compound; symmetry; method; result
ScZrAu2Ga2; #187; DFT (r2SCAN); interband ε2 averaged over 800–2500 nm 27
Ti4NiC2; #63; DFT (r2SCAN); density of states at the Fermi level 0.48 per eV per atom
BaIrZn2Sn; #123; DFT (r2SCAN); ΔHf -0.4 eV per atom
Li4PaNp3Te8; #166; r²SCAN+rVV10; "site-projected magnetic moment of Pa 1.34 Bohr magnetons; site-projected magnetic moment of Np 3.88 Bohr magnetons"
BaCuIn; #62; DFT (r2SCAN); "average Bader volume of Ba 28.0 Å³; average Bader volume of Cu 23.0 Å³; average Bader volume of In 29.7 Å³"
Ba3Au4In4; #71; DFT (r2SCAN); bulk elastic modulus 50 GPa
VMoP; #62; DFT (r2SCAN); "unscreened free-carrier plasma energy ħω_p 3.78 eV; minimum principal-axis bare plasma energy ħω_p,min 3.22 eV; lowest plasmon energy ħω_pl 22.62 eV; −Re(ε)/Im(ε) at a wavelength of 633 nm 0.18; opaque-surface solar absorptance α_sol 35 %; luminous transmittance T_lum for a 10 nm thin film 16 %"
ScMn3Pt12; #123; DFT (r2SCAN); "absolute local spin moment on Mn including SOC 4.06 Bohr magnetons; net spin moment μS from a spin-orbit calculation 13.30 μB per formula unit"
YbB2O4Cl; #2; DFT (r2SCAN); ΔHf -2.7 eV per atom
Na8TiAs4; #227; DFT (r2SCAN); "titanium 3d occupation number per atom 2.8; occupied Ti 3d band centre relative to the VBM -1.36 eV; arsenic 4s occupation number per atom 1.7; occupied As 4s band centre relative to the VBM -9.37 eV; arsenic 4p occupation number per atom 4.5; occupied As 4p band centre relative to the VBM -1.25 eV"
MnSb4Se7; #8; r²SCAN+rVV10; "Vzz(Mn) -3.81 ×10²¹ V/m²; EFG asymmetry (Mn) 0.02; size of the Mn NMR quadrupolar coupling CQ 30.4 MHz; highest NQR transition frequency for Mn 9.12 MHz"
HfTiCSe; #160; DFT (r2SCAN); "Vzz(Hf) 10.1 ×10²¹ V/m²; EFG asymmetry (Hf) 0.00; size of the Hf NMR quadrupolar coupling CQ 821 MHz; highest NQR transition frequency for Hf 176 MHz; Vzz(Ti) 0.96 ×10²¹ V/m²; EFG asymmetry (Ti) 0.00"